Calculated properties

compound	symmetry	case	functional	remark	result
VN	P-6m2	Zn on V's site	optB86b-vdW on r²SCAN geometries	not checked against measurements; a structure wasn't relaxed in its final electronic state	defect formation energy of dissolved Zn, chemical potentials fixed by bulk Zn and bulk V 4.80 eV
an extra Rh atom in amorphous Ta3N5	-	charge +3, Fermi level at mid-gap, mean over cells' lowest sites	HSE06 on r²SCAN geometries	not checked against measurements; a learned potential made the glass	E_sol vs. isolated Rh atom -5.54 eV
RuSi	Pm-3m	Br trapped at a vacancy of Si, Br next to 8 Ru and 6 Si, including the vacancy's formation, Br taken from HBr with release of H2, removed Si referred to the pure element	r²SCAN+rVV10 on rescaled r²SCAN geometries	not checked against measurements	energy of solution ΔE_sol (ZPE not included) 5.70 eV; solution energy E_sol with r²SCAN ZPE 5.71 eV
TaSi2	P6222, no. 180	Re substitutional on Ta	RPBE on r²SCAN geometries	not checked against measurements	defect formation energy of dissolved Re, chemical potentials fixed by bulk Re and bulk Ta 0.82 eV
CoSi2	Fm-3m, no. 225	Zn substitutional on Si, chemical potentials bounded by the elemental phases or spontaneous vacancy formation, competing compounds not considered	RPBE on r²SCAN geometries	not checked against measurements	heat of solution of bulk zinc at the Co-rich limit 0.60 eV; heat of solution of bulk zinc at the Si-rich limit 1.21 eV
Pd2Si	P-62m	B trapped at a vacancy of Pd, the lowest of the inequivalent Pd sites, B next to 2 Si and 4 Pd, including the vacancy's formation, B taken from B2H6 with release of H2, removed Pd referred to the pure element	RPBE on rescaled r²SCAN geometries	not checked against measurements; a site further from the vacancy may bind it more	energy of solution ΔE_sol (ZPE not included) 2.62 eV; solution energy E_sol with r²SCAN ZPE 2.27 eV
W	Im-3m, no. 229	Ca substitutional	PBEsol on r²SCAN geometries	not checked against measurements	E_sol(Ca) vs. bulk Ca 3.09 eV
an extra Rh atom in amorphous LaAlO3	-	charge -1, Fermi level at mid-gap, mean over cells' lowest sites	r2SCAN meta-GGA	not checked against measurements; a learned potential made the glass	solution energy with bulk rhodium as the reference state 3.00 eV; E_sol vs. isolated Rh atom -2.41 eV
amorphous HfAl2O5 with one added Rh atom	-	charge state +3, E_F at midgap, averaged over the lowest-energy site of each cell	DD-PBE0 on r²SCAN geometries	not checked against measurements; a learned potential made the glass; the glass settled further in some cells	E_sol vs. isolated Rh atom -1.21 eV
AlTiN2	I41/amd, no. 141	He at a vacancy trap on the N sublattice, He, neighbours 2×Ti, 1×Al, 3×N, cost of the vacancy included, He sourced from He gas, extracted N returned to the pure element	r2SCAN meta-GGA	not checked against measurements	energy of solution ΔE_sol (ZPE not included) 7.92 eV; dissolution energy including zero-point vibrational energy 8.04 eV
GeSe2 with an amorphous structure	-	one CO molecule, lowest-energy interstitial site of one cell, centre 3.2 Å from the nearest pristine host atom, shortest contact with the host C···Se 3.22 Å	PBE0-D3(BJ) on r²SCAN+rVV10 geometries	not checked against measurements; a learned potential made the glass	dissolution energy (referenced to the free gas, negative if favorable) -0.23 eV
HfC	Fm-3m	Mn on C's site, rich limits set by the pure elements or spontaneous vacancies, ignoring other compounds	RPBE on r²SCAN geometries	not checked against measurements	heat of solution of bulk manganese at the Hf-rich limit 5.11 eV; heat of solution of bulk manganese at the C-rich limit 6.23 eV
amorphous GeS2 with one added Al atom	-	charge state +1, E_F at midgap, averaged over the lowest-energy site of each cell	DD-PBE0 on r²SCAN geometries	not checked against measurements; a learned potential made the glass; the guest binds to a flaw of the glass in some cells	E_sol vs. isolated Al atom -5.73 eV
Mo3Si	Pm-3n, no. 223	Hf substitutional on Si, chemical potentials bounded by the elemental phases or spontaneous vacancy formation, competing compounds not considered	PBEsol on r²SCAN geometries	not checked against measurements	heat of solution of bulk hafnium at the Mo-rich limit 0.90 eV; heat of solution of bulk hafnium at the Si-rich limit 2.38 eV
TaN	P-62m, no. 189	B interstitial defect, lowest-energy site, B referenced to B2H6 with H2 as by-product	PBEsol on rescaled r²SCAN geometries	not checked against measurements	energy of solution ΔE_sol (ZPE not included) 3.36 eV; solution energy E_sol with r²SCAN ZPE 3.06 eV
Ta2C	P-3m1, no. 164	B at a vacancy trap on the Ta sublattice, B coordinated by 1 C and 4 Ta, vacancy formation energy included, B from B2H6 releasing H2, removed Ta referenced to elemental Ta	PBEsol on rescaled r²SCAN geometries	not checked against measurements	energy of solution ΔE_sol (ZPE not included) 4.42 eV; solution energy E_sol with r²SCAN ZPE 4.07 eV
V2N	P-31m, no. 162	Si substitutional on vanadium, chemical potentials bounded by the elemental phases or spontaneous vacancy formation, competing compounds not considered	PBEsol on r²SCAN geometries	not checked against measurements	heat of solution of bulk silicon at the V-rich limit 2.34 eV; heat of solution of bulk silicon at the N-rich limit 0.65 eV
Al3O3N with an amorphous structure	-	one Kr atom, lowest-energy interstitial site of one cell, centre 2.1 Å from the nearest pristine host atom, shortest contact with the host Kr···Al 2.51 Å	r²SCAN+rVV10	not checked against measurements; a learned potential made the glass; bonds of the glass change	dissolution energy (referenced to the free gas, negative if favorable) 3.29 eV; ZPE term in the dissolution energy 0.03 eV
Fe	Im-3m, no. 229	B interstitial defect, ferromagnetic, preferred site, 6-fold Fe coordination of B, μ_B from α-rhombohedral B	RPBE	this method missed its lab check on heats of solution	energy of solution ΔE_sol (ZPE not included) 0.72 eV
W2C	P-31m, no. 162	La substitutional on W, chemical potentials bounded by the elemental phases or spontaneous vacancy formation, competing compounds not considered	PBEsol on r²SCAN geometries	not checked against measurements	heat of solution of bulk lanthanum at the W-rich limit 3.15 eV; heat of solution of bulk lanthanum at the C-rich limit 3.05 eV
Al3Ru2	I4/mmm, no. 139	S at a vacancy trap on the Al sublattice, most favorable of the nonequivalent Al sites, S surrounded by 4 Ru and 5 Al, counting the cost of creating the vacancy, chemical potentials of S from gaseous S2 and of Al from its elemental phase	r²SCAN+rVV10 on rescaled r²SCAN geometries	not checked against measurements	energy of solution ΔE_sol (ZPE not included) 0.03 eV; solution energy E_sol with r²SCAN ZPE 0.07 eV
TiSi2	Fddd	Sb on Si's site, rich limits set by the pure elements or spontaneous vacancies, ignoring other compounds	r2SCAN meta-GGA	not checked against measurements	heat of solution of bulk antimony at the Ti-rich limit 0.31 eV; heat of solution of bulk antimony at the Si-rich limit 1.11 eV
MoN	Pnma	Ge on N's site, rich limits set by the pure elements or spontaneous vacancies, ignoring other compounds	PBEsol on r²SCAN geometries	not checked against measurements; the perfect host can distort, which makes this less sure	heat of solution of bulk germanium at the Mo-rich limit 3.91 eV; heat of solution of bulk germanium at the N-rich limit 4.98 eV
Re	P63/mmc	Zr on Re's site	optB86b-vdW on r²SCAN geometries	not checked against measurements	E_sol(Zr) vs. bulk Zr 1.01 eV